First-principles data

| Formula | Case | Method | Remark | Energy required to remove the adatom from the surface to vacuum as a free atom [eV] |
|---|---|---|---|---|
| Bi/1T-PtSe2 monolayer (single adatom) | unreacted with the surface | r²SCAN+rVV10 | this method missed its lab check | 0.62 |